Computed values

MACE-MPA-0 (machine-learned potential) predicts that Mg substituting for Mn in Hf2Mn3Fe (R-3m) (1 in 12) has a substitutional energy of 1.95 eV. DFT-PBEsol predicts that a Sb atom occupying a P lattice site (SbP) in ordered ScP0.5As0.5 (R-3m, rhombohedral) (1 in 13) has a substitutional energy of 1.54 eV. GAM gives a Re atom occupying a W lattice site (ReW) in β-tungsten monoboride (Cmcm, orthorhombic) (1 in 14) (remark: doubtful: it includes the strain energy of another functional's geometry) a substitutional energy of 0.48 eV. DFT-HSE06 gives a Zr atom occupying a vanadium lattice site (Zr_V) (next to 1 Rh and 13 V) in V7Rh (I4/mmm, tetragonal) (1 in 28) (remark: doubtful: it includes the strain energy of another functional's geometry) a substitutional energy of 1.83 eV.